Computed values

t-ZrO₂ (001) slab in vacuum (P42/nmc, 2 cation layers), indexed with a = 3.6 Å, b = 3.6 Å, c = 5.2 Å, no adsorbates / r²SCAN+rVV10 (remark: the same calculation in HSE06 missed its lab check; the k-mesh can miss a band edge) / IP (bulk VBM, average of both sides) 7.46 eV
free-standing (111) slab of monoclinic (P21/c) HfO₂ with 10 cation layers, pristine surface / one-shot HSE06 on r²SCAN+rVV10 orbitals and geometries (remark: this method missed its lab check; the k-mesh can miss a band edge) / IP (bulk VBM, average of both sides) 8.13 eV
unsupported 8-cation-layer (011) slab cleaved from ferroelectric o-Hf₀.₅Zr₀.₅O₂ (Pca21), polar c axis, alternating Hf/Zr planes, Cl⁻ and H⁺ added to the positive and negative faces respectively, 1 of each per 37 Å² surface cell / r²SCAN+rVV10 (remark: not checked against measurements; sensitive to the arrangement of H; the k-mesh can miss a band edge) / ionization energy I at the face with positive polarization charge 8.40 eV / E_vac − E_VBM at the negative polar surface 5.75 eV / χ (P⁺ surface) 4.46 eV / electron affinity of the negative polar surface 1.81 eV / calculated E_gap (counting any surface states) 3.9 eV
3-cation-layer α-Al₂O₃(01-12) slab (corundum, R-3c) in vacuum, indexed with a = 4.8 Å, b = 4.8 Å, c = 13.0 Å, no adsorbates / r²SCAN+rVV10 (remark: the same calculation in HSE06 missed its lab check; the k-mesh can miss a band edge) / IP (bulk VBM, higher-vacuum-level side) 8.96 eV / ionisation energy I from bulk E_v at the face with lower E_vac 7.09 eV